DFT results

ordered CdSe0.5Te0.5 in I-42d, #122, 0.5 GPa by r2SCAN → theoretical smallest direct gap 1.063 eV